First-principles data

Within PBE, a neutral Cl vacancy (next to 6 K) in CsK3Cl4 (space group Pm-3m) (32-atom cell) is found to have a total spin magnetic moment of the cell of 1 Bohr magnetons and a maximum site-projected spin moment of 0.006 Bohr magnetons.

Within LDA, a neutral Mg vacancy in MgCdZnO3 (space group P-3m1) (48-atom cell) is found to have a total spin magnetic moment of the cell of 1.923 Bohr magnetons and a maximum site-projected spin moment of 0.200 Bohr magnetons.

A neutral v_Al center in zinc-blende AlP (54-atom cell) was studied in PBE (remark: doubtful: the moment doesn't fit the electron count, so bands are partly filled on this k-mesh), where its total spin magnetic moment of the cell equals 1.25 Bohr magnetons and its maximum site-projected spin moment equals 0.129 Bohr magnetons.

Within PBE, a neutral v_Ga center (site 2 of 6) in Ga3As2Sb (space group P3m1) (36-atom cell) (remark: doubtful: the moment doesn't fit the electron count, so bands are partly filled on this k-mesh) is found to have a total spin magnetic moment of the cell of 0.778 Bohr magnetons and a maximum site-projected spin moment of 0.092 Bohr magnetons.